First-principles data

At the r2SCAN+rVV10 level, CuCo2Se3 (P21/m) shows an atomic volume of 20 Å³ per atom.

At the r²SCAN level, MoGaB (P-3m1) shows an atomic volume of 13 Å³ per atom.